| crystal | space group | functional | remark | energy of mixing ΔE_mix (reference states: In2GaAs3 and Al2GaAs3, both in space group Cm) [meV atom⁻¹] |
|---|---|---|---|---|
| triclinic Al5In3Ga4As12 (aluminum indium gallium arsenide) | #1 | HSEsol | doubtful: it includes the strain energy of another functional's geometry | 2.128 |